Calculated properties

OFR2 predicts that IrGeSe [P2<sub>1</sub>] has an electron effective mass m* of 1.19 m_0.

r2SCAN predicts that Fr<sub>2</sub>Li<sub>2</sub>ZnHgSe<sub>4</sub> [C222] has an electron effective mass m* of 0.18 m_0.

rev-vdW-DF2 gives a two-dimensional (2D) nanosheet of Sn<sub>2</sub>S<sub>3</sub>Se [Cm] (N = 2 layers) (remark: doubtful) an electron effective mass m* of 0.38 m_0.

HISS predicts that a two-dimensional (2D) nanosheet of neptunyl fluoride [R-3m] (N = 3 layers) has an electron effective mass m* of 6.57 m_0.

r2SCAN predicts that Ag<sub>3</sub>AuIn<sub>4</sub>O<sub>8</sub> [R-3m] has an electron effective mass m* of 0.51 m_0.

rVV10 predicts that a two-dimensional (2D) nanosheet of 1T-calcium iodide (N = 2 layers) has an electron effective mass m* of 0.58 m_0.

r2SCAN predicts that Ag2Al2S3Te [C2] has an electron effective mass m* of 0.23 m_0.

r2SCAN predicts that Ga2SSeTe [Cc] has an electron effective mass m* of 0.25 m_0.

HSE06 gives Mg<sub>2</sub>CdZnTe<sub>4</sub> [Cm] an electron effective mass m* of 0.16 m_0.

HSE06+D3(BJ) predicts that ZrBrCl [R3m] has an electron effective mass m* of 0.66 m_0.

r2SCAN-L predicts that AgZnCdAlS<sub>4</sub> [I-4] has an electron effective mass m* of 0.21 m_0.

r2SCAN predicts that CsSrBiBr<sub>6</sub> [P312] has an electron effective mass m* of 1.13 m_0.

r2SCAN predicts that In3AlGaP5 [Pm] has an electron effective mass m* of 0.16 m_0.

HSEsol+SOC gives BaSI [C2/m] (remark: doubtful) an electron effective mass m* of 0.70 m_0.

AK13 predicts that LiBaSr<sub>3</sub>B<sub>3</sub>N<sub>6</sub> [R-3m] (remark: doubtful) has an electron effective mass m* of 1.05 m_0.

HSE06 gives Ca<sub>3</sub>Y<sub>3</sub>As<sub>2</sub>PS<sub>3</sub> [Cm] (remark: doubtful) an electron effective mass m* of 0.30 m_0.